Q: What does PBE give for C1 Nb2 O2 Ta1 (Cm)?
A: The shortest C–X distance (X in the first shell) is 2.220 Å and the longest C bond length in the first coordination shell is 2.291 Å.

Task: estimate the PBE result for As2 O6 Pb1 (P-31m) (at 5 GPa).
Answer: calculated bandgap energy 1.94 eV

Q: What does MEAM (force field) give for Co2 Fe3 Ni1 (P2/m)?
A: The wavenumber of the lowest-lying optical phonon at the Brillouin zone centre (negative if imaginary) is 65.68 cm^-1.

Q: What does LDA give for O8 Sc1 Ta2 Y1 (C2) (+2.25% shear strain between [100] and [010])?
A: The calculated bandgap energy is 3.72 eV.

Task: estimate the MACE-MPA-0 (machine-learned potential) result for Fe3 Ni3 Pt2 (P4mm) (remark: without LO-TO splitting).
Answer: highest-frequency Γ mode without LO–TO splitting 239 cm^-1

Q: What does PBEsol give for La1 Si8 Sr3 (R32)?
A: The atomic volume is 22.8 Å³/atom.

Q: What does LDA give for Ge7 Si5 (Cm) (remark: doubtful: it includes the strain energy of another functional's geometry)?
A: The E_form is 0.02 eV atom⁻¹.

Task: estimate the PBEsol result for Fe1 Mn3 Si4 (R3) (+1.5% shear strain between [1-100] and [0001]).
Answer: average nearest-neighbor distance 2.257 Å, shortest Si–X distance (X in the first shell) 2.244 Å and longest Si bond length in the first coordination shell 2.777 Å

Task: estimate the SCAN result for Fe1 Mn1 Pt6 (P4/mmm) (+0.8% biaxial strain in the (100) plane).
Answer: magnetic moment per atom 1.16 μB per atom

Task: estimate the PBE result for Sc4Mn2Al2Sn3 (Ibam).
Answer: cell parameter a 8.192 Å, b 18.56 Å and c-axis length 5.911 Å

Task: estimate the GFN1-xTB (tight binding) result for TaW7 (P2/m).
Answer: wavenumber of the lowest-lying optical phonon at the Brillouin zone centre (negative if imaginary) 76.43 cm^-1

Q: What does r2SCAN give for YSc2In2N5 (Immm) (+1.6% biaxial strain in the (001) plane)?
A: The m_e* is 0.19 m0.

Q: What does HSE06@PBE give for Ag1 Na1 O1 (I4/mmm)?
A: The calculated direct gap E_g,dir is 2.578 eV.

Q: What does PET-OMat-S (machine-learned potential) give for WMoS4 (R3m) (remark: doubtful: it includes the strain energy of another functional's geometry)?
A: The E_form is -0.83 eV atom⁻¹.

Q: What does PBE give for zircon-type GdVO4 (remark: doubtful)?
A: The hole effective mass m_h* harmonically averaged over directions is 4.973 m0.

Q: What does r2SCAN give for Hf1 S4 Sn1 (P21/m)?
A: The E_form is -0.99 eV atom⁻¹.

Task: estimate the PBE result for Hf3WO8 (Cmmm) (-1.5% biaxial strain in the (001) plane).
Answer: longest Hf bond length in the first coordination shell 2.110 Å and ε_zz (z normal to the (001) plane) 1.386 %

Q: What does PBEsol give for Al1 Co1 Cu2 (P-3m1) (+0.75% uniaxial strain along [0001])?
A: The N(E) within ~0.4 eV of E_F is 0.709 states/eV per atom and the maximum local spin moment is 1.754 μ_B.

Q: What does PBEsol give for zinc-blende BeSe (F-43m)?
A: The ε(0) is 7.7.

Q: What does rev-vdW-DF2 give for Au2CuSn (P-6m2)?
A: The atomic volume is 20.0 Å³/atom.

Q: What does PBEsol give for K3 Nb1 O8 (I-42m) (-1% biaxial strain in the (110) plane)?
A: The ε_zz (z normal to the (110) plane) is 0.847 %.

Q: What does SevenNet-l3i5 (machine-learned potential) give for In1 Pt5 Si1 (P4/mmm)?
A: The atomic volume is 16.3 Å³/atom.

Task: estimate the PBEsol result for alpha-CaGe2 (+3% biaxial strain in the (0001) plane, other dimensions held).
Answer: N(E) within ~0.2 eV of E_F 0.138 states/eV per atom, E_strained − E_unstrained 16.84 meV atom⁻¹ and average in-plane stress (tensile positive) 3.759 GPa

Q: What does HSE06 give for perovskite InCrO3 (remark: not the ground state)?
A: The calculated bandgap energy is 2.75 eV.